First-principles data

AgHgAlI6 (Fdd2, #43) by r2SCAN+D4 => formation enthalpy -0.52 eV/atom
NaAgI2 (P4/nmm, #129) by DFT-r2SCAN => formation enthalpy -0.86 eV/atom
ordered EuI1.25Br0.75 (Pm, #6) by r2SCAN+rVV10 => formation enthalpy -2.04 eV/atom
Li5CuAs2 (Pmmn) by r2SCAN+rVV10 => formation enthalpy -0.68 eV/atom
β-SrCN2 (R-3m) by r2SCAN+rVV10 => formation enthalpy -1.01 eV/atom [measured: SrCN2 (phase not stated): formation enthalpy = -72.5 kcal/mol (298 K)]
NiTeI (P4_2/mmc, #131) by DFT-r2SCAN => formation enthalpy -0.24 eV/atom
KCr2F5 (P2_1/m, #11) by r2SCAN+U+rVV10 => formation enthalpy -2.73 eV/atom
Rb3Sb7 (R3m, #160) by r2SCAN+rVV10 => formation enthalpy -0.25 eV/atom